| Formula | Space group | Case | Method | Remark | Result |
|---|---|---|---|---|---|
| Si32P4O74 model of phosphosilicate glass with one phosphorus atom per eight silicon atoms | - | reaction P-O + H2 → P-H + H-O of one molecule with one P-O bond, for one 1.55 Å P–O bond chosen for a low-energy transition state, attacked P bonded to 4 O, leaving O bonded to 1 P and 1 Si with a bond angle of 147° | PBE0-D3(BJ) on r2SCAN+rVV10 geometries | not checked against measurements; the glass is a bond-switching model | energy of the molecule beside the bond before it reacts (relative to the free gas and the empty glass) -0.03 eV |
| gas-phase dissociation HfCpBr → HfCp + Br | - | - | CCSD(T)//ωB97X-D3(BJ) | not checked against measurements; a ground state's spin is unsure; spin-contaminated | bond dissociation energy at 0 K 4.65 eV |
| amorphous 3:1:1 indium-gallium-zinc oxide | - | Zn atom (neighbours O at 1.90, 1.91, 1.98 and 2.11 Å; nearest metal In at 3.06 Å; 2.87 Å from the defect) at interstitial H (charge +1; as a hydroxyl; nearest metals In at 2.6 Å, In at 2.7 Å, Zn at 2.9 Å, In at 2.9 Å and In at 3.1 Å) | DFT (r2SCAN) | such values missed their lab check; a learned potential made the glass | quadrupole coupling C_Q of ⁶⁷Zn 33.1 MHz; field-gradient asymmetry η 0.13 |
| zinc-blende AlP | F-43m | Fe on Al's site | r2SCAN with HSE06 band edges | such peaks were too low in GaN; this method missed its lab check on levels | emission peak if radiative (hole capture at charge -1) 1.42 eV |
| bare TiN(100) | - | reaction [CH3S]* + MoCl5 → Cl* + [CH3S]MoCl4* at a full inhibitor layer of methanethiol (bound by MeSH → CH3S* + ½ H2; 6.2 per nm²), less one molecule per cell,, 1.78 nm² cell | rev-vdW-DF2//r2SCAN+rVV10 | not checked against measurements | reaction energy (from the separated reactants to the separated products) -0.45 eV |
| gas-phase reaction Sn(NMe2)4 + HF → SnF(NMe2)3 + HNMe2 | - | - | transition-state theory on r2SCAN-D4//PBE0-D3(BJ) | not checked against measurements; the reactants first form a complex; the barrier from the reactants' complex may be much higher; at the collision or kT/h limit | log10 of the rate per molecule in s⁻¹ under 100 Pa of the co-reactant (400 °C) 6.9 |
| Rh | #225 | unsupported (110) film with a thickness of 1.21 nm, made, thickness: 9 atomic layers, top-side adsorbate: ordered O at 9.8 atoms/nm², temperature: 300 K, transport direction: [1-10] | PBEsol on rescaled r2SCAN geometries | not checked against measurements; functionals differ widely on its moments | ballistic conductance per width (Fermi level shifted by -0.2 eV) 22.2 G₀/nm; ballistic conductance per width (Fermi level shifted by -0.1 eV) 23.7 G₀/nm; ballistic conductance per width (Fermi level shifted by +0.1 eV) 24.6 G₀/nm; ballistic conductance per width (Fermi level shifted by +0.2 eV) 25.6 G₀/nm |
| AlF2 adsorbed on the Mo(110) surface | - | - | rev-vdW-DF2 | - | net Bader charge on the adsorbate -0.12 e; work function change on adsorption (one adsorbate per 1.12 nm²) 0.61 eV; highest harmonic wavenumber of the adsorbate 811 cm-1 |
| calcium- and hafnium-codoped wurtzite AlN, with 12.5% and 12.5% of cation sites occupied, respectively | - | fully relaxed Al36Ca6Hf6N48 supercell, one special quasi-random structure | DFT (r2SCAN) | - | longitudinal sound speed along c at open circuit 7.98 km/s |
| In in place of one Ru atom 2.3 Å below the stepped Ru(10-15) surface | - | - | BEEF-vdW on rescaled rev-vdW-DF2 geometries | the same calculation in rev-vdW-DF2 missed its lab check on pure metals | substitution energy (In taken from gaseous InH3 minus 3/2 H2, Ru returned to solid Ru) -1.13 eV; segregation energy (from the like site 3.9 Å deep, negative if this site is favored) -0.02 eV |
| gaseous SnF4(NCMe) | - | name: (acetonitrile)tetrafluorotin | binary-encounter-Bethe (BEB) theory on Hartree-Fock orbitals with an ωB97M-V threshold | not checked against measurements; its ionization threshold is unsure | electron-impact ionization rate coefficient (Maxwellian electrons, kT = 2 eV) 3.5e-17 m³/s; electron-impact ionization rate coefficient (Maxwellian electrons, kT = 3 eV) 5.6e-16 m³/s; electron-impact ionization rate coefficient (Maxwellian electrons, kT = 5 eV) 6.4e-15 m³/s; electron-impact ionization rate coefficient (Maxwellian electrons, kT = 10 eV) 5.1e-14 m³/s |
| bare (001) surface of C54-TiSi2 | - | S atom (bonded to 2 C, and to Ti of the surface) of intact adsorbed thiophene, surface coverage 0.64 nm⁻² | RPBE ΔSCF on r2SCAN+rVV10 geometries | its lab check passed, but had no case like this; the thin slab distorts; the surface is metastable, as it has a lower form | core-level S 2p3/2 binding energy (from the Fermi level, calibrated to one measured line) 163.32 eV |
| low quartz (SiO2) | - | substitutional P impurity at the Si site adjacent to a substitutional Ge impurity at the Si site, charge 0, spin 1/2, about C1 symmetry, nucleus: O with 1 Si at 1.61 Å and 1 Ge at 1.83 Å, 1.83 Å from the atom with the most spin | r2SCAN on HSE06 geometries | this charge is never the stable one | net spin on the atom (in its Voronoi cell) 0.181 electrons |
| low-density amorphous structure of InGaZnO4 at 4.75 grams per cubic centimetre | - | O atom (bonded to 2 In and 1 Ga; 3.90 Å from the defect) at interstitial H (charge +1; as a hydroxyl; nearest metals Ga at 2.4 Å, In at 2.7 Å, Ga at 3.3 Å, Zn at 3.5 Å and Ga at 3.7 Å) | DFT (r2SCAN) | not checked against measurements; a learned potential made the glass; without the cell's charged background, about 0.2 eV higher per unit of positive charge; with the core hole its sign may differ | initial-state O 1s binding-energy shift (relative to its element's mean in the defect-free film) -0.06 eV; initial-state O 1s binding-energy shift (relative to the same atom without the defect) 0.32 eV |
| amorphous 2:1:1 indium-gallium-zinc oxide | - | In atom (with a share of the trapped electrons; neighbours O at 2.11, 2.17, 2.20 and 2.21 Å; nearest metal In at 2.86 Å; 3.76 Å from the defect) at an O vacancy holding one H (charge -1; as H on metal; the missing O was bonded to 1 In and 2 Ga; nearest metals Ga at 1.9 Å, In at 2.0 Å, Ga at 2.7 Å, Zn at 3.1 Å and Zn at 3.3 Å) | DFT (r2SCAN) | such values missed their lab check, which had only other elements; a learned potential made the glass; it may ionize in a larger cell; metals trap two of the electrons, and in HSE06 such forms are almost never as stable as charge +1; the sign means little, as η is near 1 | quadrupole coupling C_Q of ¹¹⁵In 249 MHz; field-gradient asymmetry η 0.85 |
| SiHCl2 + H⁻ channel of DEA to gaseous SiH2Cl2 | - | - | ωB97M-V//ωB97X-D3(BJ) | not checked against measurements | thermochemical threshold energy at 0 K 3.14 eV |
| an O vacancy with added H near the interface of amorphous HfO2 on amorphous In2O3 | - | 1.0 Å into the amorphous HfO2 from interface 1 | DFT (r2SCAN) | one site in one model; the passivant doesn't stay bonded at the defect; its depth differs with its charge; this method missed its lab check | O-H bond length (charge state +3) 0.983 Å; harmonic O-H stretch wavenumber (charge state +3) 3354 cm-1; anharmonic O-H stretch wavenumber (charge state +3) 3056 cm-1; harmonic O-D stretch wavenumber (charge state +3) 2442 cm-1; anharmonic O-D stretch wavenumber (charge state +3) 2285 cm-1 |
| filled skutterudite LaFe4P12 | - | after r2SCAN structural relaxation | DFT-PBEsol | - | product ρλ of resistivity and mean free path (constant mean free path) 36.3 ×10⁻¹⁶ Ω m² |
| As + W system (two neutral atoms in free space) | - | unrestricted formalism, lowest electronic state obtained | scalar-relativistic Hartree-Fock | unlike r2SCAN's | net number of unpaired spins (1.2 Å apart) 3; net number of unpaired spins (1.3 Å apart) 5; net number of unpaired spins (1.4 Å apart) 5 |
| CH3CH(CH3)OH* dissociation to CH3CH(CH3)O* + H* at the (111) surface of nickel | - | - | harmonic transition-state theory on RPBE//rev-vdW-DF2 | - | log10 of the forward rate constant in s⁻¹ (200 °C) 3.6; log10 of the forward rate constant in s⁻¹ (300 °C) 5.3; log10 of the forward rate constant in s⁻¹ (400 °C) 6.5; log10 of the backward rate constant in s⁻¹ (300 °C, per site at unit coverages) 2.5; log10 of the reaction probability per collision from the gas (300 °C) -12.5 |
| ZrAl | #63 | Al self-interstitial | DFT (r2SCAN) | this method missed its lab check on diffusion in compounds | migration barrier (along a) 0.52 eV; activation energy of diffusion, formation plus migration (along a, stoichiometric crystal at 300 °C) 3.20 eV; migration barrier (along b) 1.69 eV; activation energy of diffusion, formation plus migration (along b, stoichiometric crystal at 300 °C) 4.37 eV; migration barrier (along c) 1.41 eV; activation energy of diffusion, formation plus migration (along c, stoichiometric crystal at 300 °C) 4.09 eV |
| amorphous 1:3:2 indium-gallium-zinc oxide | - | O atom (bonded to 2 In and 1 Ga at 1.80 to 2.09 Å), quenched, defect-free, sample ID 4 | HSE06 on r2SCAN geometries | such values missed their lab check; a learned potential made the glass | quadrupole coupling C_Q of ¹⁷O 4.61 MHz |
| polar orthorhombic (Pca21) ZrO2 with Ca on 3.12% of the cation sites and Ta on 6.25% of the cation sites | - | stress-free, one quasi-random Zr29Ta2CaO64 cell | r2SCAN+rVV10 | not checked against measurements | lattice constant a 5.269 Å; lattice constant b 5.056 Å; lattice constant c 5.082 Å |
| one Ta atom replacing one Al atom 2.8 Å under the Al-terminated (100) face of RuAl | - | - | rev-vdW-DF2 | this method missed its lab check on pure metals | substitution energy (Ta taken from solid Ta, Al returned to solid Al) -0.25 eV; segregation energy (from the like site 5.8 Å deep, negative if this site is favored) 0.22 eV |